Si2CGe (Pmn2_1), neutral Ge on the C site, relative to the pure elements, supercell of 32 atoms by r2SCAN+D3(BJ) (remark: doubtful: it includes the strain energy of another functional's geometry) -> defect formation enthalpy ΔHf 0.24 eV
MnSe (R-3m), Ga dopant on a Mn site, 1 of 14 replaced by PET-OMat-S (machine-learned potential) -> ΔE_sub -0.13 eV
PbO (Pmn2_1), nanosheet, layer count 2 by rev-vdW-DF2 -> cleaving energy 0.29 J/m2
ReW2O9 (Cmmm), neutral missing O atom (site 3 of 4), simulation box of 24 atoms by optB88-vdW (remark: doubtful) -> near-Fermi-level density of states (DOS, window half-width ≈ 0.4 eV) 0.328 states/eV per atom